Simulation summary

We ran PET-MAD-S 1.6 (machine-learned potential) on CuAgZnSiSTe$_3$ (space group P1) and found that its aggregate shear-wave velocity V$_S$ is 1.995 km s⁻¹ and its Θ$_D$ (elastic) is 225.5 K. When Zn2CdHgS3Se (space group Pm) is calculated with SevenNet-l3i5 (machine-learned potential), the aggregate shear-wave velocity V$_S$ is 1.860 km s⁻¹ and the Θ$_D$ (elastic) is 215.6 K. When Cs$_4$K$_2$Rb$_2$Se$_3$S (space group Fmm2) is calculated with HISS, the aggregate shear-wave velocity V$_S$ is 1.297 km s⁻¹ and the Θ$_D$ (elastic) is 122.5 K. When GaAlPSb (space group P-4m2) is calculated with DFT (PBEsol), the aggregate shear-wave velocity V$_S$ is 2.962 km s⁻¹ and the Θ$_D$ (elastic) is 338.5 K. When Sn$_3$Si$_3$N$_8$ (space group R-3m) is calculated with HISS+SOC, the aggregate shear-wave velocity V$_S$ is 5.105 km s⁻¹ and the Θ$_D$ (elastic) is 775.6 K. When GePbSi$_2$C$_3$Sn (space group Cm) is calculated with PET-OMat-S (machine-learned potential), the aggregate shear-wave velocity V$_S$ is 2.987 km s⁻¹ and the Θ$_D$ (elastic) is 391.7 K. When Pt$_4$Sn$_3$SiS$_4$ (space group P1) is calculated with PET-MAD-S 1.6 (machine-learned potential), the aggregate shear-wave velocity V$_S$ is 2.701 km s⁻¹ and the Θ$_D$ (elastic) is 336.0 K. We ran HSE06 hybrid DFT on GaVO4 (space group Cmcm) and found that its aggregate shear-wave velocity V$_S$ is 3.785 km s⁻¹ and its Θ$_D$ (elastic) is 554.7 K.